First-principles data

Within DFT-PBEsol, the (110) surface of CsCl-type cobalt monoaluminide (d_slab = 8.0 Å) is found to have a mean nearest-neighbour distance of 2.420 Å, a separation of the film's two opposite outermost atomic planes of 6.214 Å and a shortest interatomic distance of 2.389 Å.
CsKNO8I (I-4m2) was studied in DFT-PBE (remark: doubtful), where its mean nearest-neighbour distance equals 1.832 Å and its average nearest-neighbor distance around Cs (CN = 4) equals 3.250 Å.
A nanosheet of TiSn4S10 (C2/m) (1L nanosheet) was studied in PBE+D3(BJ), where its mean nearest-neighbour distance equals 2.533 Å, its geometric thickness (center to center of the outermost atoms) equals 3.026 Å, its cell parameter a equals 3.610 Å and its b equals 31.40 Å.
The (100) surface of RuIr5 (C2/m) (d_slab = 6.6 Å) was studied in DFT (LDA), where its mean nearest-neighbour distance equals 2.629 Å, its separation of the film's two opposite outermost atomic planes equals 4.270 Å and its shortest interatomic distance equals 2.619 Å.
The (100) surface of Zn2CdS3 (Cmc21) (d_slab = 5.9 Å) was studied in DFT (r2SCAN), where its mean nearest-neighbour distance equals 2.306 Å, its separation of the film's two opposite outermost atomic planes equals 4.384 Å and its shortest interatomic distance equals 2.240 Å.
Within DFT (r2SCAN), the (010) surface of In2GaAlP4 (Cm) (10.0 Å film) is found to have a mean nearest-neighbour distance of 2.396 Å, a separation of the film's two opposite outermost atomic planes of 8.592 Å and a shortest interatomic distance of 2.314 Å.
Within DFT-PBEsol, the (100) surface of RuAuGe2 (Pmn21) (d_slab = 7.3 Å) is found to have a mean nearest-neighbour distance of 2.424 Å, a separation of the film's two opposite outermost atomic planes of 6.409 Å and a shortest interatomic distance of 2.343 Å.
Within DFT-PBEsol, a nanosheet of In2Sb2Te5Se is found to have a mean nearest-neighbour distance of 2.876 Å, a geometric thickness (center to center of the outermost atoms) of 7.107 Å, a cell parameter a of 4.208 Å, a b of 7.254 Å, an average nearest-neighbor distance around Te (CN = 3) of 2.972 Å and an average nearest-neighbor distance around Se (CN = 3) of 2.794 Å.
Within rVV10, a nanosheet of SnGeSb4Te8 (Cm) (1L nanosheet) is found to have a mean nearest-neighbour distance of 3.022 Å, a geometric thickness (center to center of the outermost atoms) of 11.51 Å, a cell parameter a of 4.342 Å and a b of 7.527 Å.
Within DFT-PBE, the (010) surface of TaWN2 (Pmc21) (17.5 Å film) is found to have a mean nearest-neighbour distance of 2.182 Å, a separation of the film's two opposite outermost atomic planes of 15.81 Å and a shortest interatomic distance of 2.100 Å.
The (11-20) surface of Ag2In (R3m) (7.6 Å film) was studied in DFT (LDA), where its mean nearest-neighbour distance equals 2.753 Å, its separation of the film's two opposite outermost atomic planes equals 6.519 Å and its shortest interatomic distance equals 2.723 Å.
The (100) surface of Sr2ZrSnO6 (P4/mbm) (5.8 Å film) was studied in DFT-PBE, where its mean nearest-neighbour distance equals 2.101 Å, its separation of the film's two opposite outermost atomic planes equals 4.878 Å and its shortest interatomic distance equals 1.929 Å.
The (110) surface of RuO2 (Pa-3) (5.1 Å film) was studied in DFT-PBEsol, where its mean nearest-neighbour distance equals 1.881 Å, its separation of the film's two opposite outermost atomic planes equals 4.885 Å and its shortest interatomic distance equals 1.848 Å.
Within DFT-PBEsol, the (110) surface of Fe2CoAl (P4/mmm) (d_slab = 5.7 Å) is found to have a mean nearest-neighbour distance of 2.395 Å, a separation of the film's two opposite outermost atomic planes of 4.179 Å and a shortest interatomic distance of 2.353 Å.
The (001) surface of Nb2WMo2 (C2/m) (d_slab = 8.2 Å) was studied in DFT-PBEsol, where its mean nearest-neighbour distance equals 2.615 Å, its separation of the film's two opposite outermost atomic planes equals 7.025 Å and its shortest interatomic distance equals 2.442 Å.
A film with its surfaces parallel to the (001) planes of strontium monotelluride (≈13 Å thick, Sr → Ca substitution at the outermost Sr sites) was studied in DFT (r2SCAN), where its mean nearest-neighbour distance equals 3.222 Å, its geometric thickness (center to center of the outermost atoms) equals 10.06 Å and its minimum distance d_min from a substitution site to any atom in the rest of the slab equals 3.129 Å.
The (100) surface of HfSnO4 (Cmmm) (d_slab = 10.2 Å) was studied in DFT-PBEsol, where its mean nearest-neighbour distance equals 2.020 Å, its separation of the film's two opposite outermost atomic planes equals 9.347 Å and its shortest interatomic distance equals 1.969 Å.
Within r2SCAN+D3(BJ), a nanosheet of 1T-platinum(IV) selenide (1L nanosheet) is found to have a mean nearest-neighbour distance of 2.508 Å, a geometric thickness (center to center of the outermost atoms) of 2.651 Å and a cell parameter a of 3.688 Å.
Within DFT-PBE, the (001) surface of pseudobrookite-type magnesium dititanate (d_slab = 5.1 Å) is found to have a mean nearest-neighbour distance of 1.823 Å, a separation of the film's two opposite outermost atomic planes of 4.138 Å and a shortest interatomic distance of 1.686 Å.
The (0001) surface of D019 MgCd3 (d_slab = 5.0 Å) was studied in DFT-PBEsol, where its mean nearest-neighbour distance equals 3.067 Å, its separation of the film's two opposite outermost atomic planes equals 2.668 Å and its shortest interatomic distance equals 3.064 Å.
The (110) surface of LiZn (Pm-3m) (d_slab = 12.9 Å) was studied in DFT-PBEsol, where its mean nearest-neighbour distance equals 2.642 Å, its separation of the film's two opposite outermost atomic planes equals 12.33 Å and its shortest interatomic distance equals 2.572 Å.
Within DFT (LDA), the (100) surface of ε-Au3In (d_slab = 4.7 Å) is found to have a mean nearest-neighbour distance of 2.896 Å, a separation of the film's two opposite outermost atomic planes of 2.450 Å and a shortest interatomic distance of 2.867 Å.
Within DFT (r2SCAN), the (10-10) surface of MgCd2Zn3O6 (P31m) (d_slab = 15.3 Å) is found to have a mean nearest-neighbour distance of 1.973 Å, a separation of the film's two opposite outermost atomic planes of 13.47 Å and a shortest interatomic distance of 1.865 Å.
The (110) surface of rock-salt indium mononitride (d_slab = 11.7 Å) was studied in DFT-PBE, where its mean nearest-neighbour distance equals 2.296 Å, its separation of the film's two opposite outermost atomic planes equals 9.922 Å and its shortest interatomic distance equals 2.217 Å.
Within DFT-PBE, the (001) surface of TiAl4 (Immm) (d_slab = 7.0 Å) is found to have a mean nearest-neighbour distance of 2.818 Å, a separation of the film's two opposite outermost atomic planes of 5.664 Å and a shortest interatomic distance of 2.798 Å.
Within DFT-PBEsol, the (101) surface of copper monoxide (P42/mmc) (d_slab = 12.6 Å) is found to have a mean nearest-neighbour distance of 1.884 Å, a separation of the film's two opposite outermost atomic planes of 11.13 Å and a shortest interatomic distance of 1.823 Å.
The (010) surface of Sb2SeTe2 (Cm) (d_slab = 6.3 Å) was studied in DFT-PBE, where its mean nearest-neighbour distance equals 2.782 Å, its separation of the film's two opposite outermost atomic planes equals 4.406 Å and its shortest interatomic distance equals 2.531 Å.
The (0001) surface of Li2AuP (P63/mmc) (d_slab = 3.9 Å) was studied in DFT-PBE, where its mean nearest-neighbour distance equals 2.476 Å, its separation of the film's two opposite outermost atomic planes equals 2.473 Å and its shortest interatomic distance equals 2.473 Å.
The (010) surface of CoNiAl5 (Cm) (d_slab = 4.2 Å) was studied in DFT-PBEsol, where its mean nearest-neighbour distance equals 2.415 Å, its separation of the film's two opposite outermost atomic planes equals 4.609 Å and its shortest interatomic distance equals 2.278 Å.
The (110) surface of MgCd2ZnS2O2 (Amm2) (d_slab = 7.0 Å) was studied in DFT-PBE, where its mean nearest-neighbour distance equals 2.071 Å, its separation of the film's two opposite outermost atomic planes equals 6.282 Å and its shortest interatomic distance equals 1.872 Å.
Within DFT-PBEsol, the (11-20) surface of magnesium silicon arsenide (P3m1) (d_slab = 6.0 Å) is found to have a mean nearest-neighbour distance of 2.402 Å, a separation of the film's two opposite outermost atomic planes of 4.785 Å and a shortest interatomic distance of 2.290 Å.
Within DFT-PBEsol, the (101) surface of strontium iron arsenide (I4/mmm) (d_slab = 11.1 Å) is found to have a mean nearest-neighbour distance of 2.443 Å, a separation of the film's two opposite outermost atomic planes of 10.29 Å and a shortest interatomic distance of 2.259 Å.